DFT results

Formula & Space group & Method & Average volume per atom [Å³ per atom] \\
\hline
BaAg2SiTe2Se2 & C2 & r²SCAN+rVV10 & 28 \\